DFT results

compound	space group	functional	result
Cs3Hg2PdF9	P-3m1	r²SCAN	nearest-neighbour Pd–F distance 2.18 Å; nearest-neighbour Hg–F distance 2.29 Å; nearest-neighbour Cs–F distance 3.18 Å
tetragonal magnesium manganese uranium oxide MgMnUO<sub>6</sub>	P4<sub>2</sub>nm	r2SCAN+U	mean atoms-in-molecules (AIM) charge on Mg 1.77 e; mean atoms-in-molecules (AIM) charge on Mn 2.05 e; mean atoms-in-molecules (AIM) charge on U 3.05 e; mean atoms-in-molecules (AIM) charge on O -1.14 e
Ni5CuSb2	I4/mmm	r²SCAN	net magnetization 0.15 μ_B/atom
Ti2VMn5B2	P4/mbm	r²SCAN	ω<sub>p</sub> 2.69 eV; root-mean-square Fermi velocity 2.70 ×10⁵ m/s; figure of merit ρ<sub>0λ</sub> 20.1 ×10⁻¹⁶ Ω m²; ħω_p,min 1.71 eV; maximum plasma frequency 3.98 eV; resistivity scaling figure of merit ρλ for the best axis 10.1 ×10⁻¹⁶ Ω m²
tetragonal HfCo<sub>2</sub>SiB	I4mm	r²SCAN	shear elastic modulus 144 GPa; elastic modulus 358 GPa; Poisson ratio (ν) 0.24; volumetric mass density 9.68 g cm⁻³; bulk modulus 230 GPa; universal elastic anisotropy (A<sub>U</sub>) 0.23
orthorhombic niobium vanadium silicide Nb<sub>4</sub>V<sub>2</sub>Si<sub>5</sub>	Ibam	r²SCAN	CIE 1976 lightness 76; redness (a*) -1; CIELAB b* 0.00; C*<sub>ab</sub> 1
monoclinic rubidium thorium molybdenum oxide Rb<sub>4</sub>ThMo<sub>4</sub>O<sub>16</sub>	C2/c	r2SCAN shifted to the HSE06 gap	n<sub>∞</sub> 1.86; electronic contribution to the dielectric constant 3.47; refractive index at 589 nm 1.90; birefringence in the long-wavelength limit 0.015; double refraction for 589 nm light 0.016; Abbe coefficient 32
orthorhombic strontium lanthanum copper selenide SrLaCuSe<sub>3</sub>	Cmcm	r2SCAN+rVV10 shifted to the HSE06 gap	a-axis refractive index at 589 nm 2.78; index of refraction for b-polarized light (589 nm) 2.71; refractive index at 589 nm for light polarized along c 2.79